| compound | case | functional | remark | result |
|---|---|---|---|---|
| α-cristobalite SiO2(101) with 4.9 single silanols per nm² | reaction O-SiCl3* + H2O2 → O-SiCl2(OOH)* + HCl (co-reactant's ligand exchange; following O-H* + SiCl4 → O-SiCl3* + HCl; the grafted Si is bonded to one O of the surface), 1.63 nm² cell | HSE06-D3(BJ)//r2SCAN+rVV10 | r2SCAN+rVV10 missed its lab check on barriers | barrier height ΔE‡ referenced to the adsorbed reactant state 0.95 eV; TS energy relative to isolated reactants 0.34 eV; E(TS) − E(adsorbed products) 0.79 eV |
| (0001) surface of β-Si3N4 covered with 6.0 F/nm² and 6.0 NH/nm² | ligand transfer F* + AlCl2(CH3) → Cl* + AlFCl(CH3), which hands Cl to a top Si atom (originally bonded to 3 N and 1 F), 1.50 nm² surface cell | HSE06-D3(BJ)//r2SCAN+rVV10 | r2SCAN+rVV10 missed its lab check on barriers; a higher saddle may lie on the way; a lower path may exist | intrinsic barrier from the adsorbed state 1.54 eV; transition state energy with respect to the separated reactants 0.55 eV; reverse reaction barrier with the products still adsorbed 1.24 eV |
| F-terminated Si(110) with one F per top-layer Si atom | etch step (*Si)SiF3 + Cl(g) → *Si• + SiClF3(g) (Cl• breaking the last Si-Si back bond; once the site has reacted with 2 F2), 1.25 nm² surface cell | r2SCAN+rVV10 | this method missed its lab check on barriers; a barrierless path may exist; semilocal DFT tends to lower or remove radicals' barriers | intrinsic barrier from the adsorbed state 0.21 eV; reverse reaction barrier with the products still adsorbed 3.72 eV; largest cumulative energy rise from any state to a later one on the reaction and desorption pathway 0.38 eV |
| Ge(111) surface with each topmost Ge atom bonded to one H atom | etch step (*Ge)SiHF2 → *GeH + SiF2(g) (SiF2 leaving), 1.25 nm² surface cell | HSE06-D3(BJ)//r2SCAN+rVV10 | r2SCAN+rVV10 missed its lab check on barriers | activation barrier 2.47 eV |